Calculated properties

We ran r2SCAN+SOC on a (010) slab of orthorhombic La2AlSi (lanthanum aluminum silicide) (space group Amm2, orthorhombic) (4.5 Å thick layer) and found that its vacuum work function is 2.89 eV.
We ran PBEsol on Ag4Al3GaS8 (space group C2) (remark: doubtful: it relaxed to a cell whose proportions differ from the given one's by over 8%) and found that its average volume per atom is 20.7 Å³ per atom.
When a H_i (q = 0) center in rhombohedral In6GaN7 (indium gallium nitride) (space group R-3, rhombohedral) (28-atom cell, μ_i = μ_i(pure element)) is calculated with r2SCAN+D4+SOC (remark: doubtful: it includes the strain energy of another functional's geometry), the defect formation enthalpy ΔH_f is 1.17 eV.
We ran PBEsol on a C_B (q = 0) center in tetragonal CaPt2B2C (space group I4/mmm, tetragonal) (supercell size: 30 atoms) and found that its D(E) averaged from about 0.4 eV below to about 0.4 eV above E_F is 0.193 states/eV per atom.
We ran LDA on MgLaGa2Al (space group I-4m2) (remark: doubtful: it includes the strain energy of another functional's geometry) and found that its ΔH_f is -0.50 eV/atom.
We ran PET-OMat-S (machine-learned potential) on orthorhombic Pt-Co-Rh-Al compound PtCo2Rh3Al6 (space group Cmmm, orthorhombic) and found that its shear modulus (VRH average) is 56.38 GPa, its E_VRH is 153.2 GPa, its highest Γ-point phonon frequency of the simulation cell is 374.0 cm⁻¹, its mixing enthalpy with respect to Cmmm PtCo5Al6 and Cmmm PtRh5Al6 is 9.516 meV per atom, its Poisson's ratio ν_H in the Hill approximation is 0.359 and its longitudinal wave velocity of the polycrystalline aggregate is 5.564 km s⁻¹.
We ran SevenNet-0 (machine-learned potential) on a (010) slab of monoclinic Ag-Ga-Al compound AgGa4Al3 (space group C2/m, monoclinic) (4.3 Å thick layer) and found that its γ_surf is 0.60 J m⁻².
When a (110) slab of tetragonal Pd-Cu-Zn-Al compound PdCuZnAl (space group P4mm, tetragonal) (8.6 Å thick layer) is calculated with r2SCAN, the D(E) averaged from about 0.2 eV below to about 0.2 eV above E_F is 0.319 states/eV per atom.
We ran MS0 on BaZnAl3 (space group I-4m2) (remark: doubtful: it includes the strain energy of another functional's geometry) and found that its ΔH_f is -0.29 eV/atom.
When a (010) slab of orthorhombic Pt-Au-Ga compound PtAuGa2 (space group Pmc21, orthorhombic) (12.7 Å thick layer) is calculated with r2SCAN+SOC, the vacuum work function is 4.63 eV.
When a (100) slab of tetragonal Cs2CuAuI6 (cesium copper gold iodide) (space group I4/mmm, tetragonal) (4.0 Å thick layer) is calculated with PBEsol, the valence band maximum below the vacuum level is 5.09 eV.
When a V_Br (q = 0) center (next to 2 Ge and 1 Pb) in a sheet of PbGe2Br6 (supercell size: 27 atoms) is calculated with PBEsol, the valence band maximum below the vacuum level is 4.78 eV.
When monoclinic MgZr3Ir2NiAlGa (space group Pm, monoclinic) is calculated with PBEsol, the calculated band gap is 0.00 eV.
When a (100) slab of monoclinic PdTe5 (palladium telluride) (space group P2/m, monoclinic) (20.3 Å thick layer) is calculated with LDA, the D(E) averaged from about 0.2 eV below to about 0.2 eV above E_F is 0.498 states/eV per atom.
We ran optPBE-vdW on a (010) slab of orthorhombic Ti-Pd compound Ti2Pd3 (space group Cmcm, orthorhombic) (4.7 Å thick layer) and found that its D(E) averaged from about 0.4 eV below to about 0.4 eV above E_F is 1.045 states/eV per atom.
When a (110)-oriented film of Ti-Rh-Pt compound Ti3RhPt2 (~8 Å thick ({110} of the parent tetragonal lattice), outermost Pt replaced by Ni) is calculated with HISS, the D(E) averaged from about 0.2 eV below to about 0.2 eV above E_F is 0.680 states/eV per atom.